DFT results

1. CaPbLu2O5 [P21/m]: r2SCAN density 8.58 g/cm³, cohesive energy 6.14 eV/atom
2. nickel cobalt oxide (NiCoO2) [P4/mmm]: r2SCAN+U+rVV10 volume 9.3 Å³ per atom
3. RbHSe·H2O [Cmc21]: HSE06 calculated least direct gap 4.14 eV
4. La3RhPtAu4 [Amm2]: r2SCAN shear modulus 11 GPa, Young's modulus 31 GPa